DFT results

DFT (r2SCAN) run on interstitial H in amorphous InGaZnO4 (cooling rate of 3 × 10¹² K/s), charge: 0, H–Zn bonds: 1.81 Å and 2.13 Å, nearest O to H: 2.35 Å (remark: a learned potential made the glass) finished: q_Bader(H) = -0.11 e